GGA-PBEsol predicts that the band of the bend of OH bonded to Si (the 2nd highest in wavenumber of 4 such; one mode per cell) at the reacting site after the step O-H* + Si(nPr)(OMe)3 → O-Si(nPr)(OMe)2* + MeOH on α-cristobalite SiO2(101) surface with 4.9 single silanol groups per nm² (1.6 nm² per periodic cell) (remark: such values missed their lab check in r2SCAN+rVV10; the product may have lower forms) has a harmonic frequency ω of 1025 cm⁻¹.